Formula  Symmetry  Case  Theory  Result
Y$_5$AgS$_4$  C2/m  -  DFT-r2SCAN  N(E) within ~0.4 eV of E$_F$ 0.461 states/eV per atom
scheelite-type barium molybdate  I4$_1$/a  Sb-on-Mo substitution, 1 in 8  DFT-PBEsol  substitution energy 6.00 eV